When Al_Sn–Al_Sn in rutile tin(IV) oxide (charge 0, spin 1, about C1 symmetry, nucleus: Sn with 6 O at 2.05 to 2.21 Å, 2.21 Å from the atom with the most spin) is calculated with DD-PBE0 on HSE06 geometries (remark: the isotropic part lacks core polarization), the isotropic ¹¹⁹Sn hyperfine coupling constant A_iso is 77.4 MHz and the anisotropic ¹¹⁹Sn hyperfine coupling constant b (A∥ = a + 2b) is 3.82 MHz.